DFT results

Sn₂GeSe₃ (space group C2/c, No. 15) was studied in DFT-PBEsol, where its ΔHf equals -0.36 eV atom⁻¹.
Within PET-OMAD-S (machine-learned potential), Ta₅W₂ (space group I4/mmm, No. 139) is found to have a mean atomic volume of 17.1 Å³/atom.
Ta₄SnC₂Se (space group P-6m2, No. 187) (+3% uniaxial strain along [1-100], other dimensions held) was studied in DFT-r2SCAN (remark: doubtful), where its E(ε) − E(0) equals 9.243 meV per atom.
Within SCAN+rVV10, Zr3PtGa5 (space group P-62m) is found to have a ΔHf of -0.83 eV atom⁻¹.